First-principles data

Ge3 Sc1 (P6_3/mmc); PBEsol; average volume per atom 17.9 Å³ per atom
Ge1 S1 Se1 (Ima2); optB88-vdW; calculated Eg^dir 1.262 eV
Fe1 Se4 (C2/m), using the RuSe4 cell parameters; TASK (remark: doubtful: the average over energy may be far from the value at the Fermi level itself, and can even change the other way); density of states N(E) averaged over approximately EF ± 0.2 eV 0.206 states/eV per atom
In4 N1 P2 Sb1 (P3m1), P3m1 configuration, 30% heteroatomic pairs; MS-PBEl (remark: doubtful: it includes the strain energy of another functional's geometry); energy per atom referenced to the P3m1-ordered phase with 40% unlike pairs 0.873 meV atom⁻¹
As1 Ir1 Zr1 (P-43m); r2SCAN; ΔEf -0.63 eV atom⁻¹
ordered Cd0.375Mg0.625Te (R3m); PBEsol; average volume per atom 33.7 Å³ per atom
Mo1 Nb1 Se8 Ti2 (Cm), (100) biaxial strain, ε∥ = +1.5%, ε⊥ = 0; rVV10; average nearest-neighbor distance ⟨dNN⟩ 2.609 Å; minimum first-shell distance around Ti 2.599 Å; longest Ti–X distance (X = first-shell neighbor) 2.658 Å
Ca1 Li1 P1 (P6_3/mmc); r2SCAN; hole effective mass mh* harmonically averaged over directions 0.301 m_0